Simulation summary

Compound  Symmetry  System  Functional  Remark  Result  experiment
InTe  P$\bar{6}$m2, hexagonal  freestanding sheet, 2 layers  PBE+D3(BJ)  doubtful  CBM effective mass 0.12 m0  -
ordered CdS$_{0.6}$Se$_{0.4}$  Cm, monoclinic  substitutional Te on the Se site ($\mathrm{Te_{Se}}$) (site 1 of 2), 1 in 6  PBE0  -  calculated widest DOS gap near the Fermi level E$_F$ 2.127 eV; calculated energy gap between occupied and unoccupied states 2.127 eV  -
PbGe  F$\bar{4}$3m, cubic  (110) surface, 13.7 Å film  LDA  doubtful  N(E) within ~0.2 eV of E$_F$ 0.259 states/eV per atom  -
Ti$_4$In$_2$CN  P$\bar{3}$m1, trigonal  -  PBEsol  -  N(E) within ~0.4 eV of E$_F$ 0.421 states/eV per atom  -
delafossite LaCuO$_2$  R$\bar{3}$m, rhombohedral  (11$\bar{2}$0) surface, 3.8 Å film  HSE06  -  electron affinity (EA) 1.42 eV  -
ordered Na$_{0.5}$Li$_{0.5}$Ta$_{0.5}$Nb$_{0.5}$O$_3$  R3, rhombohedral  -  PBEsol  -  volume 12.0 Å³ per atom  -
Na3AsSe3  P213  -  PBE+D3  -  calculated widest DOS gap near the Fermi level E$_F$ 2.099 eV; calculated energy gap between occupied and unoccupied states 2.099 eV  -
MoPI  P6$_3$mc, hexagonal  substitutional S on the I site ($\mathrm{S_{I}}$), 1 in 8  rev-vdW-DF2  -  ΔE$_{sub}$ -1.59 eV  -
MgSn3O4  I4mm  -  vdW-DF-C09  -  volume 17.3 Å³ per atom  -
2H-GaAs  -  (11$\bar{2}$0) surface, 12.0 Å film  Tersoff (force field)  -  surface energy σ 0.92 J/m²  GaAs (zinc-blende, F-43m): surface energy 0.86 J/m² ((110) face)
SnGe$_2$  P3m1, trigonal  neutral F interstitial defect ($\mathrm{F_{i}}$), 24-atom cell  TPSS  -  N(E) within ~0.4 eV of E$_F$ 0.141 states/eV per atom  -
ordered Ga$_{2.5}$Al$_{0.5}$N$_2$As  P3m1, trigonal  neutral As monovacancy ($\mathrm{V_{As}}$) (next to 3 Al and 1 Ga), 36-atom cell  LDA  doubtful  net spin magnetisation per cell 0.001 μB; highest spin magnetic moment among all atomic sites 0.000 μB  -